Simulation summary

We ran EAM (force field) on Ti2CoCu in P4mm and found that its shear modulus (Hill average) is 33.76 GPa, its Young's modulus (Hill average) is 92.51 GPa, its elastic constant C11 is 125.5 GPa, its elastic constant C12 is 115.0 GPa, its elastic constant C13 is 112.6 GPa and its elastic constant C33 is 138.3 GPa.
We ran PET-OMAD-S (machine-learned potential) on HfTi4C2N3 in C2/m and found that its shear modulus (Hill average) is 176.2 GPa, its Young's modulus (Hill average) is 428.0 GPa, its Poisson's ratio (Hill average) is 0.214, its longitudinal speed of sound in a polycrystal is 8.187 km/s, its transverse speed of sound in a polycrystal is 4.938 km/s and its elastic Debye temperature is 754.0 K.
We ran PET-OMat-S (machine-learned potential) on Ti2Ni3Si4 in Cmce and found that its shear modulus (Hill average) is 76.85 GPa, its Young's modulus (Hill average) is 201.3 GPa, its Poisson's ratio (Hill average) is 0.310, its longitudinal speed of sound in a polycrystal is 7.064 km/s, its transverse speed of sound in a polycrystal is 3.709 km/s and its elastic Debye temperature is 529.5 K.
We ran PBEsol on InGa2AsSb2 in Cm and found that its shear modulus (Hill average) is 28.83 GPa, its Young's modulus (Hill average) is 73.37 GPa, its Poisson's ratio (Hill average) is 0.272, its Vickers hardness (empirical estimate) is 4.354 GPa, its longitudinal speed of sound in a polycrystal is 4.059 km/s and its transverse speed of sound in a polycrystal is 2.271 km/s.